Calculated properties

At the DFT-r2SCAN level, an In atom (neighbours O at 2.04, 2.07, 2.14, 2.16 and 2.30 Å; nearest metal Ga at 2.99 Å; 3.68 Å from the defect) at an O vacancy holding one H (charge 0; as H on metal; the missing O was bonded to 2 In and 1 Ga; nearest metals Ga at 1.7 Å, In at 2.7 Å, Zn at 3.3 Å, Ga at 3.3 Å and In at 3.4 Å) in amorphous InGaZnO4 of low density (4.75 g/cm³) (remark: a learned potential made the glass) shows a net s spin on the atom (in its PAW sphere) of 0.002 electrons, a net p spin on the atom (in its PAW sphere) of 0.001 electrons and a net d spin on the atom (in its PAW sphere) of 0.000 electrons.